{"formula": "baddeleyite (ZrO2)", "case": "sulfur at the oxygen position (S(O)), q = 0, 3-fold coordinated O site, host O–Zr bond lengths 2.05–2.16 Å", "xc": "DFT-r2SCAN", "Bader charge of Zr (mean over 2 atoms 2.4 Å from the defect's centre) [e]": 2.55, "Bader charge of Zr (one atom 2.6 Å from the defect's centre) [e]": 2.59, "Bader charge of O (one atom 2.7 Å from the defect's centre, the lower in value of 2 sorts there) [e]": -1.36, "Bader charge of O (one atom 2.7 Å from the defect's centre, the higher in value of 2 sorts there) [e]": -1.29, "Bader charge of O (mean over 2 atoms 2.8 Å from the defect's centre) [e]": -1.33, "Bader charge of O (one atom 2.9 Å from the defect's centre) [e]": -1.30}
{"formula": "monoclinic HfZrO4 (hafnium zirconium oxide)", "sg": "Pc", "case": "carbon-hydrogen pair (C(O)–H(i)), polar orthorhombic phase, alternating Hf/Zr (001) layers, charge state +1, O site coordinated by 2 Zr (2.04–2.16 Å) and 1 Hf (2.13 Å)", "xc": "DFT-r2SCAN", "Bader charge of Zr (one atom 2.8 Å from the defect's centre) [e]": 2.64, "Bader charge of Zr (one atom 2.9 Å from the defect's centre) [e]": 2.67, "Bader charge of O (mean over 2 atoms 2.9 Å from the defect's centre) [e]": -1.34, "Bader charge of Hf (one atom 3.0 Å from the defect's centre) [e]": 2.66, "Bader charge of Zr (one atom 3.1 Å from the defect's centre) [e]": 2.67, "Bader charge of O (one atom 3.2 Å from the defect's centre) [e]": -1.30}
{"formula": "one Zr atom on free-standing monolayer h-BN with a four-atom hole (one N and its three neighbours)", "case": "where it lands", "xc": "r2SCAN+rVV10", "Bader charge of Zr [e]": 2.45, "Hirshfeld moment of Zr [μB]": 0.02, "net spin moment [μB]": 2, "shortest Zr-N distance [Å]": 2.09, "shortest Zr-B distance [Å]": 2.55}